Calculated properties

Task: estimate the rSCAN result for Hf4PbC2As (P-6m2) (remark: doubtful: it includes the strain energy of another functional's geometry).
Answer: heat of formation -0.98 eV atom⁻¹

Q: What does DFT-HSE06 give for Sr2LuBiO6 (C2/m) (-0.8% biaxial strain in the (010) plane)?
A: The volume per atom is 14.4 Å^3/atom.